Within rev-vdW-DF2, the reaction Ni(iPr-amd)2(g) + 2 SiH4(g) → NiSi2(s) + 2 CH3CH(CH3)NCHCH3(g) + 2/3 CH3CHCH2(g) + 2 CH3CN(g) + 5 H2(g) (iPr-amd: N,N'-diisopropylacetamidinate) (remark: this method missed its lab check, putting depositions too far uphill) is found to have an electronic energy change of the reaction, ΔE of 1.31 eV, a ΔG_rxn (200 °C, each gas at 1 bar) of -4.10 eV, a ΔG_rxn (300 °C, each gas at 1 bar) of -5.08 eV and a ΔG_rxn (400 °C, each gas at 1 bar) of -6.06 eV. the reaction 2 TaBr5(g) + 13/3 [Al(CH3)2Cl]2(g) → Ta2Al(s) + 13/3 Al(CH3)Cl2(g) + 10/3 AlBr3(g) + 13 CH3(g) was studied in rev-vdW-DF2 (remark: this method missed its lab check, putting depositions too far uphill), where its electronic energy change of the reaction, ΔE equals 26.80 eV, its ΔG_rxn (200 °C, each gas at 1 bar) equals 15.07 eV, its ΔG_rxn (300 °C, each gas at 1 bar) equals 12.94 eV and its ΔG_rxn (400 °C, each gas at 1 bar) equals 10.85 eV. the reaction Mo(CH2CHCHCH2)3(g) + 3/2 (CH3)3CNH2(g) → Mo(s) + 3/2 CH3C(CH2)CH3(g) + 3 CH3CHCH2(g) + 3/2 CH3CN(g) was studied in rev-vdW-DF2 (remark: this method missed its lab check, putting depositions too far uphill), where its electronic energy change of the reaction, ΔE equals 0.72 eV, its ΔG_rxn (200 °C, each gas at 1 bar) equals -2.86 eV, its ΔG_rxn (300 °C, each gas at 1 bar) equals -3.55 eV and its ΔG_rxn (400 °C, each gas at 1 bar) equals -4.23 eV. the reaction Rh(CH2CHCHCH2)Cp(g) + 18 H2O(g) → Rh(s) + 9 CO2(g) + 47/2 H2(g) was studied in RPBE//rev-vdW-DF2 (remark: this method missed its lab check, putting depositions too far uphill), where its electronic energy change of the reaction, ΔE equals 6.39 eV, its ΔG_rxn (200 °C, each gas at 1 bar) equals -4.41 eV, its ΔG_rxn (300 °C, each gas at 1 bar) equals -5.81 eV and its ΔG_rxn (400 °C, each gas at 1 bar) equals -7.28 eV. Within RPBE//rev-vdW-DF2, the reaction Ru(dmpd)2(g) + 39/2 O2(g) → Ru(s) + 14 CO2(g) + 11 H2O(g) (dmpd: 2,4-dimethylpentadienyl) (remark: this method missed its lab check, putting depositions too far uphill) is found to have an electronic energy change of the reaction, ΔE of -80.04 eV, a ΔG_rxn (200 °C, each gas at 1 bar) of -82.40 eV, a ΔG_rxn (300 °C, each gas at 1 bar) of -82.99 eV and a ΔG_rxn (400 °C, each gas at 1 bar) of -83.58 eV. Within optB88-vdW//rev-vdW-DF2, the reaction Al3Ti(s) + Ti(CH3)Cl3(g) → TiAl2(s) + TiC(s) + 1/2 [AlCl3]2(g) + 3/2 H2(g) (remark: this method missed its lab check, putting depositions too far uphill) is found to have an electronic energy change of the reaction, ΔE of -1.38 eV, a ΔG_rxn (200 °C, each gas at 1 bar) of -1.94 eV, a ΔG_rxn (300 °C, each gas at 1 bar) of -2.00 eV and a ΔG_rxn (400 °C, each gas at 1 bar) of -2.07 eV. Within RPBE//rev-vdW-DF2, the reaction 4/3 RuAl(s) + RuCl4(g) → 4/3 AlCl3(s) + 7/3 Ru(s) (remark: this method missed its lab check, putting depositions too far uphill) is found to have an electronic energy change of the reaction, ΔE of -4.02 eV, a ΔG_rxn (200 °C, each gas at 1 bar) of -2.85 eV, a ΔG_rxn (300 °C, each gas at 1 bar) of -2.62 eV and a ΔG_rxn (400 °C, each gas at 1 bar) of -2.40 eV. the reaction Ir(C2H4)2Cp(g) + 1/2 H2(g) → Ir(s) + CpH(g) + 2 C2H4(g) was studied in rev-vdW-DF2 (remark: this method missed its lab check, putting depositions too far uphill), where its electronic energy change of the reaction, ΔE equals -0.08 eV, its ΔG_rxn (200 °C, each gas at 1 bar) equals -1.34 eV, its ΔG_rxn (300 °C, each gas at 1 bar) equals -1.60 eV and its ΔG_rxn (400 °C, each gas at 1 bar) equals -1.84 eV. the reaction 2 Co(iPr-dad)2(g) + SiCl4(g) → Co2Si(s) + 4 CH3CN(g) + 2 C2H4(g) + 10 C2H2(g) + 4 H2(g) + 4 HCl(g) + 4 NH3(g) (iPr-dad: 1,4-diisopropyl-1,4-diazabutadiene) was studied in r2SCAN+rVV10//rev-vdW-DF2 (remark: this method missed its lab check, putting depositions too far uphill), where its electronic energy change of the reaction, ΔE equals 36.04 eV, its ΔG_rxn (200 °C, each gas at 1 bar) equals 14.39 eV, its ΔG_rxn (300 °C, each gas at 1 bar) equals 10.49 eV and its ΔG_rxn (400 °C, each gas at 1 bar) equals 6.57 eV. the reaction ScCp2Cl(g) + 4 Al(C2H5)3(g) → Al3Sc(s) + AlCl(g) + 2 CpH(g) + 12 C2H4(g) + 5 H2(g) was studied in rev-vdW-DF2 (remark: this method missed its lab check, putting depositions too far uphill), where its electronic energy change of the reaction, ΔE equals 13.45 eV, its ΔG_rxn (200 °C, each gas at 1 bar) equals 2.48 eV, its ΔG_rxn (300 °C, each gas at 1 bar) equals 0.53 eV and its ΔG_rxn (400 °C, each gas at 1 bar) equals -1.39 eV. Within optB88-vdW//rev-vdW-DF2, the reaction Mo(s) + MoO2Cl2(g) → MoCl2(s) + MoO2(s) (remark: this method missed its lab check, putting depositions too far uphill) is found to have an electronic energy change of the reaction, ΔE of -2.70 eV, a ΔG_rxn (200 °C, each gas at 1 bar) of -1.51 eV, a ΔG_rxn (300 °C, each gas at 1 bar) of -1.27 eV and a ΔG_rxn (400 °C, each gas at 1 bar) of -1.04 eV. Within optB88-vdW//rev-vdW-DF2, the reaction Ni(PF3)4(g) + SiCl4(g) + 2 H2(g) → NiSi(s) + 4 PF3(g) + 4 HCl(g) (remark: this method missed its lab check, putting depositions too far uphill) is found to have an electronic energy change of the reaction, ΔE of 4.12 eV, a ΔG_rxn (200 °C, each gas at 1 bar) of 0.82 eV, a ΔG_rxn (300 °C, each gas at 1 bar) of 0.19 eV and a ΔG_rxn (400 °C, each gas at 1 bar) of -0.43 eV.